[DFT-r2SCAN] tetragonal In₂PAs (No. 115), neutral arsenic vacancy, 32-atom simulation cell, with respect to the elemental phases: ΔE_f = 2.88 eV
[DFT-PBE] SnPtTeSSe2, neutral Te vacancy in a sheet, 36-atom cell, from the pure elements (remark: doubtful: it includes the strain energy of another functional's geometry): ΔE_f = 1.37 eV
[DFT-PBEsol] monoclinic TaNb₃P₄ (No. 5), neutral phosphorus vacancy (site 3 of 3), 32-atom simulation cell, with respect to the elemental phases: ΔE_f = 4.58 eV
[MACE-MPA-0 (machine-learned potential)] rhombohedral PbCdTe₂ (No. 166), neutral cadmium-on-tellurium antisite, 28-atom simulation cell, with respect to the elemental phases: ΔE_f = 1.04 eV
[DFT-PBE] monoclinic TiGeSi (No. 15), neutral germanium-on-titanium antisite, 36-atom simulation cell, with respect to the elemental phases: ΔE_f = 4.11 eV
[PET-OMat-S (machine-learned potential)] orthorhombic Ta₂WMoSe₈ (No. 25), neutral tantalum vacancy (site 2 of 2), 24-atom simulation cell, with respect to the elemental phases (remark: doubtful: it includes the strain energy of another functional's geometry): ΔE_f = 4.84 eV
[DFT-r2SCAN] wurtzite LiBr, neutral lithium vacancy, Li-rich environment, 36 atoms per supercell: ΔE_f = 4.89 eV
[MACE-MPA-0 (machine-learned potential)] trigonal In₂GaB₃N₃P₃ (No. 157), neutral gallium-on-indium antisite, 36-atom simulation cell, with respect to the elemental phases: ΔE_f = -0.77 eV
[DFT-PBEsol] alpha-WO₃ (No. 129), neutral oxygen vacancy (next to 1 W), O-rich environment, 32 atoms per supercell: ΔE_f = 3.87 eV
[DFT-PBEsol] orthorhombic Sn₂CSi₅ (No. 35), neutral silicon vacancy (site 2 of 3), 32-atom simulation cell, with respect to the elemental phases: ΔE_f = 0.86 eV
[DFT-PBE] tetragonal HfSiSe (No. 129), neutral selenium vacancy, 24-atom simulation cell, with respect to the elemental phases: ΔE_f = 3.63 eV
[DFT-PBE] monoclinic ScIn₃Al₂N₆ (No. 8), neutral aluminum-on-indium antisite (site 3 of 3), 36-atom simulation cell, with respect to the elemental phases (remark: doubtful: it includes the strain energy of another functional's geometry): ΔE_f = -2.90 eV
[DFT-r2SCAN] monoclinic Ga₂Al₂GeO₈ (No. 12), neutral oxygen vacancy (next to 2 Al and 1 Ge), 26-atom simulation cell, with respect to the elemental phases: ΔE_f = 5.78 eV
[MACE-MPA-0 (machine-learned potential)] Zr2SiGeO8 (I-4), neutral O interstitial, 24-atom cell, from the pure elements: ΔE_f = 2.22 eV
[DFT-PBEsol] Pb2SnSe3 (P-3m1), neutral Sn vacancy, 24-atom cell, from the pure elements: ΔE_f = 1.60 eV
[SevenNet-l3i5 (machine-learned potential)] GaAl5N6 (Cm), neutral Ga-on-Al antisite (site 3 of 5), 36-atom cell, from the pure elements: ΔE_f = 1.92 eV
[MACE-MPA-0 (machine-learned potential)] tetragonal Pb₂TiNbO₆ (No. 123), neutral oxygen vacancy (next to 2 Nb), 30-atom simulation cell, with respect to the elemental phases: ΔE_f = 5.01 eV
[SevenNet-0 (machine-learned potential)] tetragonal SrAu₂O₄ (No. 88), neutral strontium vacancy, 28-atom simulation cell, with respect to the elemental phases: ΔE_f = 8.18 eV
[r²SCAN+D3(BJ)] Hf3ZrS5Se3 (Pm), neutral Se vacancy (site 3 of 3), 36-atom cell, from the pure elements: ΔE_f = 3.73 eV
[DFT-r2SCAN] cubic Sn₃PbSe₄ (No. 221), neutral selenium vacancy (next to 6 Sn), 32-atom simulation cell, with respect to the elemental phases (remark: doubtful): ΔE_f = 2.38 eV
[r²SCAN+SOC] trigonal TaW₂Mo₂N₅ (No. 156), neutral molybdenum vacancy (site 1 of 2), 40-atom simulation cell, with respect to the elemental phases (remark: doubtful: it includes the strain energy of another functional's geometry): ΔE_f = -0.92 eV
[DFT-PBE] hexagonal NbWB₄ (No. 187), neutral boron vacancy (site 2 of 6), 48-atom simulation cell, with respect to the elemental phases: ΔE_f = 2.86 eV
[r²SCAN+rVV10] D019 ZrNi₃ (No. 194), neutral nickel vacancy, Ni-rich environment, 24 atoms per supercell (remark: doubtful: it includes the strain energy of another functional's geometry): ΔE_f = 1.74 eV
[PET-OMat-S (machine-learned potential)] monoclinic Sc₂InN₃ (No. 12), neutral scandium-on-indium antisite, 24-atom simulation cell, with respect to the elemental phases: ΔE_f = -4.61 eV